First-principles data

| compound | space group | functional | result |
|---|---|---|---|
| RuIn₂ | P4/mmm, #123 | DFT-r2SCAN | Ru 4d orbital occupancy per atom 7.6; E_F-referenced center of mass of the occupied Ru 4d partial DOS -2.10 eV; In 5s orbital occupancy per atom 1.0; E_F-referenced center of mass of the occupied In 5s partial DOS -6.22 eV; In 5p orbital occupancy per atom 1.9; E_F-referenced center of mass of the occupied In 5p partial DOS -3.58 eV |
| ScNi₆Si₆ | P6/mmm, #191 | DFT-r2SCAN | shortest Si–Si distance 2.33 Å; NN Ni–Si separation 2.36 Å; NN Sc–Si separation 2.60 Å |